Simulation summary

Task: estimate the PET-MAD-S 1.6 (machine-learned potential) result for YSc$_{2}$N$_{3}$ in P$\bar{3}$m1, trigonal.
Answer: frequency of the lowest Γ-point optical mode (negative values denote imaginary frequencies) 148.3 cm⁻¹